Within GGA-PBEsol, the (11-20) AlAs2Ga2Sb surface (space group P3m1) (4.1 Å film) is found to have a calculated Eg (direct) of 1.530 eV.